| Formula | Symmetry | System | Theory | Remark | Result | observed |
|---|---|---|---|---|---|---|
| beta-GaSe | - | - | RPBE+D3 | - | formation energy -0.62 eV/atom | GaSe (phase not stated): formation enthalpy = -38 kcal/mol (298 K) |
| In3Bi | Fm-3m | - | r2SCAN | - | density 8.018 g/cm³; mean distance to the nearest neighbour 3.339 Å; lattice constant a 7.711 Å; mean distance from the In site to its 8 nearest neighbours 3.339 Å | - |
| PbSSeSn | R3m | (0001) biaxial strain, ε∥ = +1.6%, ε⊥ = 0 | PBEsol | - | mean distance to the nearest neighbour 2.957 Å; shortest distance from Se to its first shell of neighbours 3.000 Å; longest distance from Se to its first shell of neighbours 3.066 Å | - |
| AlSn | P-6m2 | -4.5% uniaxial strain along [0001], other dimensions held | r2SCAN | doubtful | energy relative to the unstrained cell 23.52 meV/atom | - |
| AsCuF4 | Cmmm | external pressure of 12 GPa | PBE+D4 | - | density of states within about 0.2 eV of the Fermi level 0.475 states/eV per atom; spin polarisation near the Fermi level -68.43 %; largest spin moment on one atom 0.227 μB | - |
| AgSb3V2 | P-4m2 | with the lattice vectors of AgHf2Sb3 | PBEsol | - | net magnetic moment 0.39 μB/atom | - |
| Pb3Ge2Te5 | R-3m | -1% biaxial strain in the (10-10) plane | PBEsol | doubtful | mean electron effective mass 0.11 m_e | - |
| HfCrAs4 | Cm | - | PBEsol | - | density 8.595 g/cm³; mean distance to the nearest neighbour 2.554 Å; lattice constant a 9.191 Å; lattice constant b 3.301 Å; lattice constant c 7.716 Å; β of the conventional cell 119.0 ° | - |
| FeB-type PtY | Pnma | - | PBEsol | - | volume 21.4 Å³/atom | - |
| Sb2Te3 | - | nanosheet, uniaxial Δa/a0 = +0.8%, with a the shortest lattice vector | HSE06@PBE | - | theoretical band gap 1.01 eV | - |
| GePd2Pt2Si3 | Pm | (001) biaxial strain, ε∥ = -4.5%, ε⊥ = 0 | PET-OMAD-S (machine-learned potential) | - | energy relative to the unstrained cell 77.83 meV/atom; mean in-plane stress, positive in tension -20.71 GPa | - |
| tetragonal BaO3Ti | P4mm | ε_biax = -1.5% in the (100) plane | SevenNet-0 (machine-learned potential) | - | energy relative to the unstrained cell 3.573 meV/atom; mean in-plane stress, positive in tension -2.903 GPa | - |
| CaCdF4 | Cmmm | - | PBE | doubtful | lowest optical phonon at the zone centre (negative if imaginary) 94.08 cm⁻¹ | - |
| NaNO2 | Imm2 | -1.2% biaxial strain in the (100) plane | GW (G0W0 from PBE) | - | theoretical band gap 6.55 eV | unstrained NaNO2 (Imm2): optical gap = 3.14 eV (single crystal, 298 K, approximate, optical absorption edge) |
| Cu3V13 | P4/mmm | - | SCAN | - | density of states within about 0.4 eV of the Fermi level 1.171 states/eV per atom | - |
| PtS2SiZn3 | R-3m | - | PBEsol | - | volume 16.8 Å³/atom | - |